When monoclinic Ca2Fe3O7 in P21 is calculated with DFT (r2SCAN), the D_calc is 3.88 g/cm3, the formation energy ΔEcp relative to the most competing phases is 63 meV per atom and the atomization energy per atom is 5.32 eV per atom. When the (10-12) surface of Ti3W2B4C3 in P-6m2 is calculated with DFT (r2SCAN), the γ_surf is 2.71 J/m2. When orthorhombic Lu2VO5 in P212121 is calculated with r2SCAN+U, the D_calc is 8.23 g/cm3 and the formation energy ΔEcp relative to the most competing phases is 41 meV per atom. When MgB4 in Pnma is calculated with diffusion Monte Carlo on cohesion (with LDA's fixed nodes, against r2SCAN), the DMC correction to the cohesive energy is -0.21 eV per atom. When rhombohedral Ag2BiIO6 in R3 is calculated with r2SCAN+rVV10, the D_calc is 7.86 g/cm3, the formation energy ΔEcp relative to the most competing phases is 52 meV per atom and the atomization energy per atom is 3.29 eV per atom. When monoclinic Hf2O3Se in P21/m is calculated with r2SCAN+rVV10, the D_calc is 9.34 g/cm3, the formation energy ΔEcp relative to the most competing phases is 50 meV per atom and the atomization energy per atom is 7.34 eV per atom. We ran DFT (r2SCAN) on the (11-20) surface of rhombohedral ZnGa4As4S in R3m and found that its valence band maximum below the vacuum level is 5.28 eV. When triclinic CrZrSe3F in P-1 is calculated with r2SCAN+rVV10, the formation energy from the elements is -1.74 eV per atom. When orthorhombic GeMo2O7 in Cmmm is calculated with r2SCAN+rVV10, the D_calc is 5.04 g/cm3, the formation energy ΔEcp relative to the most competing phases is 259 meV per atom, the atomization energy per atom is 5.40 eV per atom and the total DOS at the Fermi energy is 0.25 per eV per atom. When trigonal BiNbO4 in P32 is calculated with DFT (r2SCAN), the magnetic moment per atom is 0.00 Bohr magnetons per atom. When SnRu2Se4 in P21/c is calculated with r2SCAN+rVV10, the D_calc is 7.57 g/cm3, the formation energy ΔEcp relative to the most competing phases is 67 meV per atom and the atomization energy per atom is 4.39 eV per atom. We ran r2SCAN+U on monoclinic RhVOF4 in Cc and found that its formation energy from the elements is -2.38 eV per atom. We ran r2SCAN+rVV10 on orthorhombic BaV2S5 in Pmmn and found that its maximum atomic magnetic moment μ_max is 0.92 μ_B, its volume magnetization μ0M is 0.00 T and its magnetic energy difference ΔE = E_other − EFM (lowest-energy other order) is -31 meV per magnetic atom. When AgCuPO4 in P21/c is calculated with r2SCAN+rVV10, the maximum atomic magnetic moment μ_max is 0.69 μ_B, the volume magnetization μ0M is 0.00 T and the magnetic energy difference ΔE = E_other − EFM (lowest-energy other order) is -13.7 meV per magnetic atom. When monoclinic CuCrTiO4 in C2/m is calculated with r2SCAN+U, the theoretical E_gap is 1.64 eV. We ran r2SCAN+rVV10 on Ni2Zr(CN2)N2 in P21/c and found that its magnetic moment per atom is 0.00 Bohr magnetons per atom.